* KOH (potassium hydroxide) [P2_1/c, no. 14]: DFT (r2SCAN) heat of formation -1.43 eV per atom [measured: KOH (P21/m): formation enthalpy = -425.85 kJ/mol (298 K)]
* C14 CaMg2: optB88-vdW a 6.205 Å, lattice constant c 9.977 Å [measured: a = 6.23, c = 10.12 Å (C14)]